Calculations on Al₂Mo₄WTa (space group R-3m) with r²SCAN yield a length of lattice vector a of 4.456 Å and a c-axis length of 21.87 Å.